Computed values

DFT (r2SCAN) run on amorphous InGaZnO4 of low density (5.24 g/cm³), O atom (bonded to 2 In, 1 Ga and 1 Zn at 1.87 to 2.43 Å), defect-free, quenched sample 4 (remark: such values missed their lab check; a learned potential made the glass) finished: ¹⁷O quadrupolar coupling constant C_Q = -2.41 MHz, η (EFG) = 0.69